Computed values

r2SCAN gives neutral Hf on the Al site in Al₂GaHf in I4/mmm, no. 139 (36-atom simulation cell) an avg. 1NN radial relaxation around the defect (+ outward, − inward) of 0.042 Å and a greatest distance moved by any host atom of 0.096 Å. rev-vdW-DF2 gives a neutral Sb vacancy (site 4 of 4) in SSb₂Te₂ in Cm, no. 8 (30-atom simulation cell) an avg. 1NN radial relaxation around the defect (+ outward, − inward) of 0.006 Å and a greatest distance moved by any host atom of 0.383 Å. r2SCAN gives neutral Sc on the Au site in AuPdSc₂ in P4/mmm, no. 123 (32-atom simulation cell) an avg. 1NN radial relaxation around the defect (+ outward, − inward) of 0.110 Å and a greatest distance moved by any host atom of 0.240 Å. r2SCAN predicts that a neutral Te vacancy in Pd₇Te in Fm3̄m, no. 225 (32-atom simulation cell) has an avg. 1NN radial relaxation around the defect (+ outward, − inward) of -0.058 Å and a greatest distance moved by any host atom of 0.058 Å. r2SCAN gives a neutral Cu vacancy (site 4 of 4) in Au₃Cu₇ in P1̄, no. 2 (30-atom simulation cell) an avg. 1NN radial relaxation around the defect (+ outward, − inward) of -0.017 Å and a greatest distance moved by any host atom of 0.078 Å. r2SCAN gives a neutral Ca vacancy (7-fold site) in AlCa₄Ga₂ in R3̄m, no. 166 (28-atom simulation cell) an avg. 1NN radial relaxation around the defect (+ outward, − inward) of -0.757 Å and a greatest distance moved by any host atom of 1.408 Å. r2SCAN predicts that a neutral F vacancy (11-fold site) in F₇IPb₄ in Cmcm, no. 63 (24-atom simulation cell) has an avg. 1NN radial relaxation around the defect (+ outward, − inward) of -0.048 Å and a greatest distance moved by any host atom of 0.348 Å. r2SCAN predicts that a neutral Nb vacancy (next to 6 Nb, 5 Si and 4 Ti) in Nb₅Si₆Ti₅ in Cm, no. 8 (48-atom simulation cell) has an avg. 1NN radial relaxation around the defect (+ outward, − inward) of -0.006 Å and a greatest distance moved by any host atom of 0.152 Å. r2SCAN predicts that a neutral Si vacancy (next to 2 Ni and 1 Si) in NiSi₃Sr₂ in Pmm2, no. 25 (24-atom simulation cell) has an avg. 1NN radial relaxation around the defect (+ outward, − inward) of 0.159 Å and a greatest distance moved by any host atom of 0.238 Å. r2SCAN predicts that a neutral W vacancy (site 1 of 2) in O₈TiVW₂ in Imm2, no. 44 (36-atom simulation cell) has an avg. 1NN radial relaxation around the defect (+ outward, − inward) of 0.148 Å and a greatest distance moved by any host atom of 0.380 Å. r2SCAN gives a neutral Br vacancy (site 1 of 3) in Br₇Mn₂Rb₃ in I4/mmm, no. 139 (24-atom simulation cell) (remark: not the ground state) an avg. 1NN radial relaxation around the defect (+ outward, − inward) of 0.314 Å and a greatest distance moved by any host atom of 0.314 Å. r2SCAN gives a neutral P vacancy in Cd₂CsKP₂ in P3̄m1, no. 164 (24-atom simulation cell) an avg. 1NN radial relaxation around the defect (+ outward, − inward) of -0.099 Å and a greatest distance moved by any host atom of 0.100 Å. PBEsol gives a neutral S vacancy (3-fold site) in BaScAuS3 in Cmcm (36-atom cell) an avg. 1NN radial relaxation around the defect (+ outward, − inward) of -0.666 Å and a greatest distance moved by any host atom of 2.423 Å. r2SCAN predicts that a neutral Sb vacancy (site 7 of 8) in Al₃Ga₅Sb₈ in Cm, no. 8 (48-atom simulation cell) has an avg. 1NN radial relaxation around the defect (+ outward, − inward) of -0.435 Å and a greatest distance moved by any host atom of 0.815 Å. r2SCAN+D3(BJ) gives a neutral W vacancy (next to 6 Se) in S₄Se₄VW₃ in P3m1, no. 156 (36-atom simulation cell) an avg. 1NN radial relaxation around the defect (+ outward, − inward) of -0.036 Å and a greatest distance moved by any host atom of 0.047 Å. r2SCAN gives neutral Ga on the Cu site in BaCu₂GaSe₄ in I4̄2m, no. 121 (32-atom simulation cell) an avg. 1NN radial relaxation around the defect (+ outward, − inward) of -0.059 Å and a greatest distance moved by any host atom of 0.298 Å. PBEsol predicts that a neutral Ni vacancy (site 2 of 3) in Al₂CoNi₃ in P4mm, no. 99 (24-atom simulation cell) has an avg. 1NN radial relaxation around the defect (+ outward, − inward) of -0.132 Å and a greatest distance moved by any host atom of 0.248 Å. r2SCAN gives a neutral Se vacancy (next to 3 Hg and 1 Mg) in Mg2HgZn2Se5 in Cm (30-atom cell) an avg. 1NN radial relaxation around the defect (+ outward, − inward) of -0.448 Å and a greatest distance moved by any host atom of 0.660 Å. r2SCAN gives a neutral Hf vacancy (site 3 of 3) in Co₄Hf₅Pd in P4/mmm, no. 123 (40-atom simulation cell) an avg. 1NN radial relaxation around the defect (+ outward, − inward) of -0.008 Å and a greatest distance moved by any host atom of 0.203 Å. r2SCAN predicts that neutral Co on the Ir site in Co₂IrSc₄ in R3̄m, no. 166 (28-atom simulation cell) has an avg. 1NN radial relaxation around the defect (+ outward, − inward) of -0.027 Å and a greatest distance moved by any host atom of 0.050 Å. r2SCAN predicts that a neutral P vacancy (next to 2 La and 4 Y) in LaP₂Y in P4/mmm, no. 123 (32-atom simulation cell) has an avg. 1NN radial relaxation around the defect (+ outward, − inward) of 0.097 Å and a greatest distance moved by any host atom of 0.146 Å. r2SCAN+D3(BJ) predicts that a neutral Se-on-Pt antisite (site 2 of 5) in PtSeTe in P3m1 (45-atom cell) has an avg. 1NN radial relaxation around the defect (+ outward, − inward) of 0.167 Å and a greatest distance moved by any host atom of 0.230 Å. r2SCAN gives a neutral Cu vacancy (6-fold site) in Cu₇LaO₁₂ in Im3̄, no. 204 (40-atom simulation cell) an avg. 1NN radial relaxation around the defect (+ outward, − inward) of 0.122 Å and a greatest distance moved by any host atom of 0.177 Å. r2SCAN gives a neutral Ti vacancy (7-fold site) in Ti4CuSi4 in C2/m (27-atom cell) an avg. 1NN radial relaxation around the defect (+ outward, − inward) of -0.046 Å and a greatest distance moved by any host atom of 0.096 Å. r2SCAN+D3(BJ) predicts that a neutral Cl vacancy (site 3 of 3) in TiCl3 in C2/c (32-atom cell) has an avg. 1NN radial relaxation around the defect (+ outward, − inward) of 0.291 Å and a greatest distance moved by any host atom of 0.391 Å. r2SCAN predicts that a neutral As vacancy (site 3 of 3) in In2Al5P4As3 in R3m (42-atom cell) has an avg. 1NN radial relaxation around the defect (+ outward, − inward) of -0.314 Å and a greatest distance moved by any host atom of 0.471 Å. r2SCAN gives a neutral As-on-Pd antisite (site 1 of 3) in Ba2Pd4ZnAs3 in P-4m2 (30-atom cell) an avg. 1NN radial relaxation around the defect (+ outward, − inward) of 0.165 Å and a greatest distance moved by any host atom of 0.172 Å. HSE06 gives a neutral Sc vacancy in O₉Sc₂Y₄ in C2/m, no. 12 (30-atom simulation cell) an avg. 1NN radial relaxation around the defect (+ outward, − inward) of -0.249 Å and a greatest distance moved by any host atom of 0.876 Å. r2SCAN predicts that neutral La on the Cu site (4-fold site) in CaCu₄La₂Si₄ in Immm, no. 71 (33-atom simulation cell) has an avg. 1NN radial relaxation around the defect (+ outward, − inward) of 0.328 Å and a greatest distance moved by any host atom of 0.363 Å. r2SCAN predicts that a neutral Nb vacancy (site 5 of 5) in FeNb₁₄W in P4/mmm, no. 123 (32-atom simulation cell) (remark: doubtful: the result may have an error that comes from the set-up or the analysis) has an avg. 1NN radial relaxation around the defect (+ outward, − inward) of -0.043 Å. r2SCAN predicts that a neutral W vacancy (site 1 of 2) in N₄TiW₃ in Imm2, no. 44 (32-atom simulation cell) has an avg. 1NN radial relaxation around the defect (+ outward, − inward) of 0.060 Å and a greatest distance moved by any host atom of 0.148 Å. r2SCAN gives a neutral Zn vacancy in Mg₅SrZn₂ in Immm, no. 71 (24-atom simulation cell) an avg. 1NN radial relaxation around the defect (+ outward, − inward) of -0.035 Å and a greatest distance moved by any host atom of 0.157 Å.